First-principles data

compound & space group & case & functional & highest power factor normalised by the relaxation time at 300 K with a Seebeck coefficient of magnitude no less than 100 microvolts per K [×10¹⁰ W/(m K² s)] \\
\hline
AgMg2GaTe4 & I-42m & electrons & HSE06+SOC & 5.4 \\